Calculated properties

CH3CH2CH2N(CH3)CH3(ads) → CH3CHCH2N(CH3)CH3(ads) + H(ads) on NiSi(010) (Ni/Si termination, b < a < c)
functional: r2SCAN+rVV10//rev-vdW-DF2
remark: the same calculation in rev-vdW-DF2 missed its lab check
ETS − EIS, with the adsorbed reactant as initial state: 0.95 eV
ETS relative to the gas-phase reactant: -0.57 eV

reaction Ir(C2H4)2(Cp)* → Ir(C2H4)2* + (Cp)* on Ir(211) precovered with 7.7 CO per nm², in-plane cell area 1.82 nm²
functional: RPBE//rev-vdW-DF2
remark: the barrier may be too high, as the path starts above the reactants' lowest state; DFT didn't follow the whole path; the reactant is unbound in this method, so this means little
ETS − EIS, with the adsorbed reactant as initial state: 3.71 eV

reaction MoO2(acac)2* → MoO2(CH3C(O)CC(CH3)O)(acac)* + H* on Mo(110) precovered with 1.7 acac per nm², 1.75 nm² cell, acac: acetylacetonate
functional: r2SCAN+rVV10//rev-vdW-DF2
remark: the same calculation in rev-vdW-DF2 missed its lab check on clean surfaces' barriers; the barrier may be too high, as the path starts above the reactants' lowest state; the layer rearranges into a higher form than its reference, and a lower one may exist; the search may have missed a lower arrangement of the layer
ETS − EIS, with the adsorbed reactant as initial state: 0.86 eV
ETS relative to the gas-phase reactant: -5.30 eV
change in transition-state energy from the clean surface, with both energies relative to the gas: 0.68 eV

the reaction Al(CH3CH(CH2)CH3)3* → Al(CH3CH(CH2)CH3)2* + CH3CH(CH2)CH3* on Al/Ni-terminated NiAl(110) precovered with 1.8 dmap per nm², 1.64 nm² cell, dmap: 1-dimethylamino-2-propoxide
functional: RPBE//rev-vdW-DF2
remark: the layer rearranges into a higher form than its reference, and a lower one may exist; the search may have missed a lower arrangement of the layer; the reactant is unbound in this method, so this means little
ETS − EIS, with the adsorbed reactant as initial state: 2.26 eV

reaction Ru(CH2CHCHCH2)(PhEt)* → Ru(CH2CHCHCH)(PhEt)* + H* on Ru(0001) precovered with 3.8 NH per nm², 1.59 nm² cell, PhEt: ethylbenzene
functional: optB88-vdW//rev-vdW-DF2
remark: the same calculation in rev-vdW-DF2 missed its lab check on clean surfaces' barriers; a bond is so stretched that an adsorbate may be little more than its pieces
ETS − EIS, with the adsorbed reactant as initial state: 0.70 eV

reaction Hf(CH3O)(MeCp)2(CH3)* → Hf(CH3O)(MeCp)2* + CH3* on Hf/N-terminated HfN(100)
functional: RPBE//rev-vdW-DF2
remark: DFT didn't follow the whole path; the reactant is unbound in this method, so this means little
ETS − EIS, with the adsorbed reactant as initial state: 0.96 eV

elementary step CH3NCH* → CH3NC* + H* at the Al/Ru-terminated (110) surface of RuAl
functional: rev-vdW-DF2
remark: this method missed its lab check
ETS − EIS, with the adsorbed reactant as initial state: 0.69 eV

*CH2CH(O)CCH → *CHCCH(CH)O + *H over Rh(100)
functional: RPBE//rev-vdW-DF2
ETS − EIS, with the adsorbed reactant as initial state: 0.56 eV

reaction cyclo[C(CH2CH3)(Si)CHCHCHCH]* → (EtCp)* + Si* on Co/Si-terminated CoSi2(110)
functional: r2SCAN+rVV10//rev-vdW-DF2
remark: the same calculation in rev-vdW-DF2 missed its lab check
ETS − EIS, with the adsorbed reactant as initial state: 0.80 eV

the reaction Ti(CH3)Cl3* → Ti(CH3)Cl2* + Cl* on Si-terminated C54-TiSi2(111) precovered with 3.7 N(CH3)2 per nm², 1.36 nm² cell
functional: r2SCAN+rVV10//rev-vdW-DF2
remark: the same calculation in rev-vdW-DF2 missed its lab check on clean surfaces' barriers; the barrier may be far too high, as the path may not begin at the reactant's lowest pose; the saddle has no imaginary mode on a rigid slab; the surface itself rearranges; the layer rearranges into a higher form than its reference, and a lower one may exist
ETS − EIS, with the adsorbed reactant as initial state: 1.32 eV
ETS relative to the gas-phase reactant: 0.73 eV

dissociation of adsorbed Si3H8 into adsorbed SiH3SiH2SiH2 and H on the F-covered, Si-terminated Mo3Si(110) surface (14.8 F nm⁻²), in-plane cell area 1.35 nm²
functional: optB88-vdW//rev-vdW-DF2
remark: the same calculation in rev-vdW-DF2 missed its lab check on clean surfaces' barriers; the surface itself rearranges; the layer rearranges into a lower form than its reference; it may split as it lands; the layer has a lower arrangement that the search missed; counts from the reactant's rearranged layer; the top may be too high, as its layer is in a higher form than the reactant's; may include a further rebuilding of the surface
ETS − EIS, with the adsorbed reactant as initial state: 0.74 eV

elementary step SiCl2I* → SiClI* + Cl* at the Si/Ti-terminated (0001) surface of Ti5Si3
functional: optB88-vdW//rev-vdW-DF2
remark: the same calculation in rev-vdW-DF2 missed its lab check; the program warned about an electronic state; the barrier may be too low, as DFT didn't follow the whole path
ETS − EIS, with the adsorbed reactant as initial state: 0.55 eV

the reaction Pt(CH3)2(CO)2* → Pt(CH2)(CH3)(CO)2* + H* on Si-terminated PtSi(011) (axes b < a < c) precovered with 3.8 N(CH3)2 per nm², 1.58 nm² cell
functional: RPBE//rev-vdW-DF2
remark: the reactant is unbound in this method, so this means little
ETS − EIS, with the adsorbed reactant as initial state: 1.16 eV

reaction Al(CH3CH(CH2)CH3)2(dmap)* → Al(CH3CH(CH2)CH3)2* + dmap* on Al-terminated Ni2Al3(10-11), dmap: 1-dimethylamino-2-propoxide
functional: optB88-vdW//rev-vdW-DF2
remark: the same calculation in rev-vdW-DF2 missed its lab check
ETS − EIS, with the adsorbed reactant as initial state: 0.63 eV
ETS relative to the gas-phase reactant: -1.53 eV

reaction Al(hfac)(CH3)* → Al(CH3)* + hfac* on Al/Cu-terminated η2-CuAl(001) (axes b < c < a), hfac: hexafluoroacetylacetonate
functional: rev-vdW-DF2
remark: this method missed its lab check; a lower path, on which other bonds change too, may exist
ETS − EIS, with the adsorbed reactant as initial state: 1.95 eV

reaction Cu(dmap)2* → Cu(dmap)* + dmap* on Al-terminated θ-CuAl2(001) precovered with 5.5 C2H5 per nm², 1.83 nm² cell, dmap: 1-dimethylamino-2-propoxide
functional: optB88-vdW//rev-vdW-DF2
remark: the same calculation in rev-vdW-DF2 missed its lab check on clean surfaces' barriers; the surface itself rearranges; the layer rearranges into a higher form than its reference, and a lower one may exist; an adsorbed state may be short-lived; it may split as it lands
ETS − EIS, with the adsorbed reactant as initial state: 0.49 eV

*CH3N(CH)CH2CN(CH)CH3 → *CH3N(C)CH2CN(CH)CH3 + *H over Co(0001)
functional: r2SCAN+rVV10//rev-vdW-DF2
remark: the same calculation in rev-vdW-DF2 missed its lab check; its magnetic state may differ from rev-vdW-DF2's; the program warned about an electronic state
ETS − EIS, with the adsorbed reactant as initial state: 0.16 eV

HCl* → Cl* + H* on mixed Al/Rh-terminated RhAl(110), O-precovered at 8.9 per nm², in-plane cell area 1.01 nm²
functional: rev-vdW-DF2
remark: this method missed its lab check on clean surfaces' barriers; the surface itself rearranges; an adsorbed state may be short-lived; only a state on top of the layer, and a chemisorbed one may have been missed; the saddle has no imaginary mode on a rigid slab; may include a further rebuilding of the surface
ETS − EIS, with the adsorbed reactant as initial state: 0.04 eV

SiBrN(CH3)2(ads) → SiN(CH3)2(ads) + Br(ads) on HfSi(210) (Si termination, b < c < a setting)
functional: r2SCAN+rVV10//rev-vdW-DF2
remark: the same calculation in rev-vdW-DF2 missed its lab check
ETS − EIS, with the adsorbed reactant as initial state: 0.09 eV

reaction Al(MeCp)* → Al* + (MeCp)* on Al-terminated D023-ZrAl3(110)
functional: RPBE//rev-vdW-DF2
remark: DFT didn't follow the whole path
ETS − EIS, with the adsorbed reactant as initial state: 0.77 eV
ETS relative to the gas-phase reactant: -0.40 eV

surface reaction WOCl4(a) → WCl4(a) + O(a) on the Si termination of tetragonal WSi2(112) in the presence of 12.1 preadsorbed O atoms per nm², in-plane cell area 1.24 nm²
functional: RPBE//rev-vdW-DF2
remark: the surface itself rearranges; it may split as it lands; the barrier may be far too high, as the path may not begin at the reactant's lowest pose; the layer rearranges into a higher form than its reference, and a lower one may exist; may include a further rebuilding of the surface
ETS − EIS, with the adsorbed reactant as initial state: 3.19 eV

the reaction Mo(NH3)I2* → Mo(NH2)I2* + H* on Mo/N-terminated β-Mo2N(001)
functional: optB88-vdW//rev-vdW-DF2
remark: the same calculation in rev-vdW-DF2 missed its lab check; the barrier may be too low, as DFT didn't follow the whole path
ETS − EIS, with the adsorbed reactant as initial state: 1.10 eV

reaction AlCl3F* → AlCl3* + F* on Al-terminated Al3Ta(110) precovered with 8.6 F per nm², in-plane cell area 1.4 nm²
functional: r2SCAN+rVV10//rev-vdW-DF2
remark: the same calculation in rev-vdW-DF2 missed its lab check on clean surfaces' barriers; the surface itself rearranges; an adsorbed state may be short-lived; only an estimate, as no saddle converged
ETS − EIS, with the adsorbed reactant as initial state: 1.99 eV

the reaction Ir(cyclo[CCHCHCHCH])* → Ir* + cyclo[CCHCHCHCH]* on Si-terminated IrSi(011) (axes b < a < c) precovered with 15.3 Si per nm², 1.57 nm² cell
functional: rev-vdW-DF2
remark: this method missed its lab check on clean surfaces' barriers; an adsorbed state may be short-lived; the saddle has no imaginary mode on a rigid slab; the layer is metastable
ETS − EIS, with the adsorbed reactant as initial state: 1.08 eV